First-principles data

We ran r2SCAN+rVV10 on CF3 adsorbed on α-quartz SiO2(0001) with 9.7 × 10¹⁴ geminal silanols per cm² (intact molecule, surface coverage 0.70 nm^-2) and found that its adsorption-induced deformation energy of the surface is 0.00 eV, its adsorbate distortion energy is 0.00 eV, its interaction energy between the deformed adsorbate and the deformed surface is -0.24 eV, its nonlocal dispersion component of E_ads is -0.14 eV, its ZPE change on adsorption is 0.02 eV and its maximum adsorbate vibrational wavenumber (harmonic approximation) is 1239 cm⁻¹.